compound  system  method  remark  log10 of the forward rate constant in s⁻¹ (200 °C)  log10 of the forward rate constant in s⁻¹ (300 °C)  log10 of the forward rate constant in s⁻¹ (400 °C)  log10 of the backward rate constant in s⁻¹ (300 °C, per site at unit coverages)
*CCHCHC → *CCHCC + *H over W(110)  -  harmonic transition-state theory on RPBE//rev-vdW-DF2  -  2.6  4.4  5.6  3.6
the reaction Ir(hfac)* → Ir* + hfac* on Ir(111)  hfac: hexafluoroacetylacetonate  harmonic transition-state theory on RPBE//rev-vdW-DF2  the barrier may be too low, as DFT didn't follow the whole path; DFT didn't follow the whole path  -8.4  -4.7  -2.2  13.1
BO* + * → B* + O* on Rh(111), with * a surface site  -  harmonic transition-state theory on r2SCAN+rVV10//rev-vdW-DF2  the same calculation in rev-vdW-DF2 missed its lab check on barriers; the slab's lower magnetic state isn't used  -11.6  -7.6  -4.8  1.5
the reaction tmm* → CH2CCH2* + CH2* on Cu(111)  tmm: trimethylenemethane  harmonic transition-state theory on rev-vdW-DF2  this method missed its lab check on barriers; the saddle has no imaginary mode on a rigid slab  -7.5  -3.9  -1.4  10.4
the reaction Ru(MeCp)* → Ru(cyclo[C(CH2)CHCHCHCH])* + H* on Ru(0001)  -  harmonic transition-state theory on r2SCAN+rVV10//rev-vdW-DF2  the same calculation in rev-vdW-DF2 missed its lab check on barriers  5.7  6.8  7.6  4.8
surface reaction SiH2N(CH3)2_ads → N(CH3)2_ads + SiH2_ads over Mo(111)  -  harmonic transition-state theory on RPBE//rev-vdW-DF2  -  9.0  9.9  10.5  9.0
formation of SiOC(CH3)(CHC(CH3)(O))* and H* from SiHOC(CH3)(CHC(CH3)(O))* on the PtSi(011) surface terminated by Si atoms (axes chosen so that b < a < c)  -  harmonic transition-state theory on RPBE//rev-vdW-DF2  -  8.9  9.7  10.3  6.9
elementary step *Zn(acac) → *Zn + *acac over Ni(111)  acac: acetylacetonate  harmonic transition-state theory on r2SCAN+rVV10//rev-vdW-DF2  the same calculation in rev-vdW-DF2 missed its lab check on barriers  8.4  8.9  9.3  9.7